Simulation summary

According to r²SCAN, an O atom (bonded to 1 In, 1 Ga and 1 Zn; 2.79 Å from the defect) at interstitial H (charge -1; as H on metal; nearest metals Zn at 1.6 Å, In at 2.1 Å, Ga at 2.3 Å, Ga at 2.9 Å and Ga at 3.0 Å) in a-InGaZnO4 (cooling rate 270 K/ps) (remark: not checked against measurements; a learned potential made the glass; usually not the lowest form at this charge; without the cell's charged background, about 0.2 eV higher per unit of positive charge; with the core hole its sign may differ) has an initial-state O 1s core-level binding energy shift relative to the O average in the defect-free film of -0.44 eV and an initial-state oxygen 1s core-electron binding energy minus that of the same atom without the defect of -0.27 eV.